Calculations on selenium-doped GaP (F-43m) with a dopant concentration of 7.7×10²⁰ atoms/cm³ (3.12% of the phosphorus replaced) (periodic dopants in the neutral charge state, lattice vectors of the r2SCAN-relaxed undoped host, spin-orbit effects omitted) with DFT-r2SCAN (remark: the same calculation in HSE06 missed its lab check; the sampled k-points may miss some valleys) yield an optical effective mass (undoped host with as many electrons in jellium) of 0.419 m_e and a unscreened plasma energy (undoped host with as many electrons in jellium) of 1.59 eV.

Calculations on a W-on-In substitution (WIn) in monoclinic IGZO (P2/m) (Ga and Zn ordered in rows, charge +1, spin 1, on the In site with 6 O at a mean 2.19 Å, about C2h symmetry, nucleus: O with 1 Ga at 1.95 Å and 3 In at 2.20 to 2.24 Å, 3.99 Å from the atom with the most spin, mean of 2 alike) with r2SCAN on HSE06 geometries (remark: sensitive to the k-mesh) yield a quadrupole coupling eQVzz/h of ¹⁷O of -1.60 MHz and a net spin on the atom (in its Voronoi cell) of 0.011 electrons.